According to PBEsol, WTaSi4C6 (space group P3m1) has a volume of 11.4 Å³/atom. According to GAM, La3ScBiSb3 (space group Amm2) has a volume of 34.7 Å³/atom. According to MACE-MPA-0 (machine-learned potential), BaTa7O9 (space group P4/mmm) has a volume of 13.2 Å³/atom. According to MACE-MPA-0 (machine-learned potential), InMn2Rh3 (space group P4/mmm) (+0.8% uniaxial strain along [001]) has a volume of 15.1 Å³/atom.